Simulation summary

According to SevenNet-l3i5 (machine-learned potential), rhombohedral Hg3Zn2S3Se2 (#160) has a lowest ω_opt(Γ) (< 0 if imaginary) of 21.16 cm⁻¹.
At the r2SCAN level, ZrWSi2 (Pmmm) shows a longest Si–neighbour distance in the first coordination sphere of 3.034 Å.
At the PBE level, Ba3ZrTi2O9 (Amm2) shows an average volume per atom of 14.2 Å³ per atom.
According to r2SCAN, brownmillerite Sr2In2O5 (+1.6% uniaxial strain along [100]) has a longest Sr–neighbour distance in the first coordination sphere of 2.821 Å and an average strain perpendicular to the loading direction of -0.524 %.
According to PBE, LaNiBN (P4/nmm) (-1.5% biaxial strain in the (100) plane) has a lattice constant c of 7.384 Å, a density ρ of 7.148 g/cm3, an average nearest-neighbor distance of 1.880 Å, a smallest first-neighbour distance of lanthanum of 2.510 Å, a longest La–neighbour distance in the first coordination sphere of 3.054 Å and an ε⊥ (normal to the (100) plane) of 1.549 %. In experiments on unstrained LaNiBN (tetragonal, P4/nmm), c = 7.59 Å.
According to PBEsol, TiNbMo2N4 (Cm) (at 4.5 GPa) has a longest N–neighbour distance in the first coordination sphere of 2.261 Å and a change in cell volume of -1.367 %.
According to PET-MAD-S 1.6+D3(BJ) (machine-learned potential), hexagonal cesium magnesium trichloride (#194) (+0.5% biaxial strain in the (0001) plane) has a strain energy Es of 0.190 meV per atom and a mean biaxial stress (tension positive) of 0.217 GPa.
According to revPBE, a two-dimensional (2D) nanosheet of lead(II) selenide (+1% uniaxial strain in its plane, at right angles to a shortest lattice vector, other dimensions held) has a computed band gap of 1.24 eV.
At the PBE+D3(BJ) level, hexagonal WTi2ReS8 (#187) (+1.6% biaxial strain in the (0001) plane) (remark: doubtful: the cells may be in different spin or electronic states, so their differences needn't come from the stated change) shows a net magnetization of 0.02 μ_B/atom.
According to PBEsol, cubic Cs2TlMnH6 (#225) has a spin polarization near EF of -30.95 % and a largest on-site spin moment of 3.158 μB.
At the PBEsol level, rhombohedral NaNbS3 (#161) shows a directional harmonic mean hole mass ⟨1/mh*⟩⁻¹ of 0.812 mₑ.
According to PBEsol, hexagonal lithium arsenide (#194) (remark: without LO-TO splitting) has an ω_max(Γ) of 464 cm⁻¹.
At the HSE06 level, a two-dimensional (2D) nanosheet of ordered AlSe0.5S0.5 shows a VBM depth below vacuum of 6.59 eV.
According to LAK, hexagonal YNbAs2Cl2 (#187) (on the lattice of BiNbAs2Cl2) has a density of electronic states g(E) within roughly 0.2 eV on either side of the Fermi level of 0.701 states/eV per atom.
At the PBE level, trigonal InBNSb (#156) (+1.5% biaxial strain in the (11-20) plane, other dimensions held) (remark: doubtful) shows an average band velocity magnitude at EF of 3.494 10⁵ m/s.
At the PBEsol level, monoclinic ordered Si0.5Ge0.5 (#8) (at 0.5 GPa) shows an a-axis lattice constant of 13.00 Å, a b of 3.923 Å, a lattice constant c of 5.543 Å, a density ρ of 3.922 g/cm3, an average nearest-neighbor distance of 2.378 Å and a smallest first-neighbour distance of germanium of 2.400 Å.
At the PBEsol level, orthorhombic MnFeNi2 (#47) (+2.4% shear strain between [010] and [001]) (remark: not the ground state) shows an average nearest-neighbor distance of 2.442 Å, a smallest first-neighbour distance of iron of 2.442 Å and a longest Fe–neighbour distance in the first coordination sphere of 2.500 Å.
At the HSE06@PBE level, Al2InN3 (P-3m1) (+1% biaxial strain in the (0001) plane) shows a computed band gap of 3.41 eV.
According to EAM (force field), Fe3CoNi8 (Pmmm) has a lowest ω_opt(Γ) (< 0 if imaginary) of 107.8 cm⁻¹.
According to PET-OMat-S (machine-learned potential), MgNi3O4 (R-3m) has an average volume per atom of 9.5 Å³ per atom.
According to PBE, Pb2HfZrO6 (Pmm2) (on the lattice of Pb2HfTiO6) has an average nearest-neighbor distance of 2.117 Å and a Zr-site bond length averaged over the 5 nearest neighbours of 2.038 Å.
According to PBEsol, tetragonal SrCo2ZrO6 (#123) has a density ρ of 6.543 g/cm3, an average nearest-neighbor distance of 1.983 Å, an a-axis lattice constant of 3.641 Å, a lattice constant c of 7.516 Å and a Sr-site bond length averaged over the 20 nearest neighbours of 2.938 Å.
At the MACE-MPA-0 (machine-learned potential) level, Zr2SSe3 (C2) shows a compression modulus of 4 GPa.
At the MACE-MPA-0 (machine-learned potential) level, Pd8Ge3Si (P-6m2) shows a single-crystal elastic constant C11 of 166.4 GPa, a single-crystal elastic constant C12 of 219.1 GPa, a single-crystal elastic constant C13 of 109.9 GPa, a single-crystal elastic constant C33 of 139.6 GPa and a single-crystal elastic constant C44 of 24.28 GPa.